| compound | symmetry | case | functional | remark | result |
|---|---|---|---|---|---|
| CuNiCo₂ (100) | I4/mmm | 3.4 Å thick | PBEsol | - | mean distance to the nearest neighbour 2.333 Å; distance between the film's outermost nuclei 2.119 Å; shortest distance between two atoms 2.281 Å |
| ReMoS₄ | Pmma | freestanding sheet, 1-layer | PBE+D3(BJ) | - | cleavage energy 0.58 J/m2 |
| zinc-blende SiGe | F-43m | (110) surface, 6.0 Å film, hydrogen-capped | WC | - | ionization energy 4.73 eV |
| BaCl₂ | - | (001) surface slab, thickness ~9 Å, Br replacing the outermost Cl atoms | PBEsol | - | electron affinity 1.79 eV |
| GaNbO4 | C2/m | (100) surface, 6.0 Å film | PBEsol | - | mean distance to the nearest neighbour 1.890 Å; distance between the film's outermost nuclei 4.228 Å; shortest distance between two atoms 1.840 Å |
| In₄N₂PAs | I-42m | Va_As[0], relative to the pure elements, supercell of 32 atoms | MACE-MPA-0+D3(BJ) (machine-learned potential) | - | defect formation energy 1.24 eV |
| TiSiN2O | Cc | - | PBE0 | - | theoretical widest gap near the Fermi level 4.565 eV; theoretical gap between filled and empty levels 4.565 eV |
| FeB-type TiSi | Pnma | (100) surface, 6.5 Å film | PBE | - | surface energy 2.29 J/m2 |
| wurtzite InP | - | Va_P[0], 36 atoms per supercell | PBEsol | doubtful | net spin moment of the cell 0.244 μB; largest spin moment on one atom 0.013 μB |
| WIrO4 | P-421m | Nb substituting for W, 25% Nb | PBEsol | - | lattice constant a 4.631 Å; lattice constant c 6.220 Å; mean distance from the doped site to its 6 nearest neighbours 2.004 Å; change in volume per atom 0.661 % |
| MoSSe | - | freestanding sheet | HSE06@PBE | - | electron affinity 3.73 eV |
| Al₃Sb₂P | Cmc2₁ | - | PBEsol | - | lattice constant a 12.51 Å; lattice constant b 7.222 Å; lattice constant c 6.854 Å; density 3.812 g/cm³; mean distance to the nearest neighbour 2.469 Å; shortest distance between two atoms 2.374 Å |
| WMoSi4 | P4/mmm | (101) surface, 11.9 Å film | PBEsol | - | density of states within about 0.2 eV of the Fermi level 0.432 states/eV per atom |
| Pt | - | (111) surface slab, thickness ~9 Å, Ir replacing the outermost Pt atoms | PBE | - | density of states within about 0.2 eV of the Fermi level 1.971 states/eV per atom |
| NiPdGe₂ (100) | Pmn2₁ | 3.5 Å thick | r2SCAN | - | work function 5.01 eV |
| MnZrO3 | R3c | Fe substituting for Mn, 1 in 8 | PBE | - | lattice constant a 5.396 Å; lattice constant c 14.54 Å; mean distance from the doped site to its 6 nearest neighbours 2.171 Å; change in volume per atom -0.433 % |